DFT results

Sc5Pt6Sn (Immm) by r²SCAN -> volume-normalized absorption cross section of a small nanosphere in water (400–700 nm) 26 μm²/μm³, volume-normalized absorption cross section of a small nanosphere in water (700–1350 nm) 4.7 μm²/μm³
RuSc (Imma) by r²SCAN -> volume-normalized absorption cross section of a small nanosphere in water (400–700 nm) 11 μm²/μm³, volume-normalized absorption cross section of a small nanosphere in water (700–1350 nm) 3.8 μm²/μm³
Ir2Ca2Ge2B (C2/m) by r²SCAN -> volume-normalized absorption cross section of a small nanosphere in water (400–700 nm) 14 μm²/μm³, volume-normalized absorption cross section of a small nanosphere in water (700–1350 nm) 7.5 μm²/μm³
BaPt3In2 (P6/mmm) by r²SCAN -> volume-normalized absorption cross section of a small nanosphere in water (400–700 nm) 29 μm²/μm³, volume-normalized absorption cross section of a small nanosphere in water (700–1350 nm) 3.8 μm²/μm³
Ca5MgAg6 (Immm) by r²SCAN -> volume-normalized absorption cross section of a small nanosphere in water (400–700 nm) 45 μm²/μm³, volume-normalized absorption cross section of a small nanosphere in water (700–1350 nm) 4.0 μm²/μm³
Sn3Ni12Ti (P4/mmm) by r²SCAN -> volume-normalized absorption cross section of a small nanosphere in water (400–700 nm) 16 μm²/μm³, volume-normalized absorption cross section of a small nanosphere in water (700–1350 nm) 2.8 μm²/μm³
Al3Cu3Zr2Hf (Amm2) by r²SCAN -> volume-normalized absorption cross section of a small nanosphere in water (400–700 nm) 14 μm²/μm³, volume-normalized absorption cross section of a small nanosphere in water (700–1350 nm) 4.3 μm²/μm³
Ta2Se3 (C2/m) by r²SCAN+rVV10 -> volume-normalized absorption cross section of a small nanosphere in water (400–700 nm) 12 μm²/μm³, volume-normalized absorption cross section of a small nanosphere in water (700–1350 nm) 5.1 μm²/μm³
alpha-gadolinium dicarbide by r²SCAN -> volume-normalized absorption cross section of a small nanosphere in water (400–700 nm) 66 μm²/μm³, volume-normalized absorption cross section of a small nanosphere in water (700–1350 nm) 6.3 μm²/μm³
YPt5 (P6/mmm) by r²SCAN -> volume-normalized absorption cross section of a small nanosphere in water (400–700 nm) 15 μm²/μm³, volume-normalized absorption cross section of a small nanosphere in water (700–1350 nm) 4.0 μm²/μm³
D022 Ga3Hf by r²SCAN -> volume-normalized absorption cross section of a small nanosphere in water (400–700 nm) 6.5 μm²/μm³, volume-normalized absorption cross section of a small nanosphere in water (700–1350 nm) 5.1 μm²/μm³
Pd4Ca3 (R-3) by r²SCAN -> volume-normalized absorption cross section of a small nanosphere in water (400–700 nm) 28 μm²/μm³, volume-normalized absorption cross section of a small nanosphere in water (700–1350 nm) 7.4 μm²/μm³